At the r2SCAN meta-GGA level, Ba3Ir2O9 (P63/mmc, No. 194) shows a shear modulus μ of 36 GPa and a Young's modulus E of 94 GPa.
At the r2SCAN meta-GGA level, YI2 (R3m, No. 160) shows a cell volume per atom of 37.8 A^3/atom.
According to HSE06 hybrid DFT, Li2AuTaTe4 (Pma2, No. 28) has a theoretical band gap of 1.84 eV.
At the r2SCAN meta-GGA level, KBaHfTaO6 (F-43m, No. 216) shows a theoretical smallest valence-to-conduction band separation at the same k-point of 3.37 eV.
At the r2SCAN meta-GGA level, Ti6Ru3Os3AsP5 (P31m) shows a cell volume per atom of 14.0 A^3/atom.
At the r2SCAN meta-GGA level, Sr3HgHf2Zr2O12 (P1, No. 1) shows an optical dielectric constant calculated with r2SCAN of 4.56.
According to r2SCAN meta-GGA, lanthanum disilicide (LaSi2) (P6/mmm, No. 191) has a ΔE_f of -0.67 eV per atom. Experimentally, LaSi2 (I41/amd) has a formation enthalpy of -183 kJ/mol (298 K).
At the r²SCAN+rVV10 level, PbPoSe3 (R3m) shows a bulk modulus K of 33 GPa.